Computed values

Compound & Symmetry & System & Functional & Result \\
\hline
V6C2N & No. 162 & (10-10) surface plane, V2N-terminated, with V2C beneath and, on the other side, V2C-terminated, with V2C beneath & r2SCAN & average surface energy 3.35 J m-2; average tensile surface stress (τ11 + τ22)/2 -0.2 N/m \\
CaMg2Ni9 & R-3m & (0001) surface, ending in Ni over Mg and, on the other side, ending in Mg over 3 Ni & r2SCAN & average surface energy 1.88 J m-2; average tensile surface stress (τ11 + τ22)/2 1.2 N/m \\
Mn2FeAl & No. 44 & (001) surface plane, MnAl-terminated, with MnFe beneath and, on the other side, MnFe-terminated, with MnAl beneath & r2SCAN & average surface energy 1.96 J m-2; average tensile surface stress (τ11 + τ22)/2 0.5 N/m \\
CdIn4P4Se & No. 160 & (0001) surface plane, terminated by a half layer of Se, with Cd beneath and, on the other side, terminated by a half layer of Se, with In beneath & r2SCAN+rVV10 & average surface energy 1.17 J m-2; average tensile surface stress (τ11 + τ22)/2 1.1 N/m \\
ordered Ti2In0.5Ga0.5N & No. 187 & (10-11) surface plane, Ti-terminated, with N beneath and, on the other side, Ga-terminated, with Ti and N beneath & r2SCAN & average surface energy 1.80 J m-2; average tensile surface stress (τ11 + τ22)/2 2.0 N/m \\
AsTeS2 & No. 1 & (010) surface plane, S-terminated, with Te beneath and, on the other side, S-terminated, with AsTe beneath & r2SCAN+rVV10 & average surface energy 0.14 J m-2; E_cleav 17.8 meV/Å^2; average tensile surface stress (τ11 + τ22)/2 -0.2 N/m \\
C12A7 electride (C12A7:e-) & - & (211) surface plane, O-terminated, with CaO, O and Ca beneath and, on the other side, O-terminated, with O and Ca beneath & r2SCAN & average surface energy 1.18 J m-2; average tensile surface stress (τ11 + τ22)/2 0.4 N/m \\
Hf2NiRuSb2 & No. 122 & (101) surface plane, Ni-terminated, with HfSb and Ni beneath and, on the other side, HfSb-terminated, with Ru, HfSb and Ru beneath & r2SCAN & average surface energy 1.94 J m-2; average tensile surface stress (τ11 + τ22)/2 1.4 N/m \\
MnIr2 & No. 8 & (20-1) surface plane, terminated by 3 Ir, with Mn2Ir beneath and, on the other side, Mn2Ir-terminated, with 3 Ir beneath & r2SCAN & average surface energy 2.19 J m-2; average tensile surface stress (τ11 + τ22)/2 3.6 N/m \\
tetragonal Rb2KScF6 & - & (001) surface plane, KScF4-terminated, with F beneath and, on the other side, F-terminated, with 2 Rb beneath & r2SCAN & average surface energy 0.46 J m-2; occupied surface-state energy relative to the VBM 1.50 eV; average tensile surface stress (τ11 + τ22)/2 0.3 N/m \\
Sr3Cu2Ga4 & No. 12 & (001) surface plane, Ga-terminated, with Sr beneath and, on the other side, Cu-terminated, with Sr beneath & r2SCAN & average surface energy 0.72 J m-2; average tensile surface stress (τ11 + τ22)/2 -0.1 N/m \\
L21 Ru2NbAl & - & (111) surface plane, terminated by a half layer of Ru, with Al beneath and, on the other side, terminated by a half layer of Ru, with Nb beneath & r2SCAN & average surface energy 3.33 J m-2; average tensile surface stress (τ11 + τ22)/2 2.8 N/m \\
Nb9WO25 & No. 5 & (001) surface plane, O-terminated, with NbO and O beneath and, on the other side, O-terminated, with O beneath & r2SCAN+U & average surface energy 1.16 J m-2; average tensile surface stress (τ11 + τ22)/2 0.6 N/m \\
Li2Ca & No. 227 & (111) surface plane, Ca-terminated, with Li beneath and, on the other side, terminated by 3 Li, with Ca beneath & r2SCAN & average surface energy 0.53 J m-2; average tensile surface stress (τ11 + τ22)/2 0.0 N/m \\
PuGa2 & No. 191 & (0001) surface plane, Pu-terminated, with 2 Ga beneath and, on the other side, terminated by 2 Ga, with Pu beneath & r2SCAN & average surface energy 1.07 J m-2; average tensile surface stress (τ11 + τ22)/2 0.8 N/m \\
NiPd3 & No. 123 & (100) surface plane, NiPd-terminated, with 2 Pd beneath and, on the other side, terminated by 2 Pd, with NiPd beneath & r2SCAN & average surface energy 1.89 J m-2; average tensile surface stress (τ11 + τ22)/2 0.9 N/m \\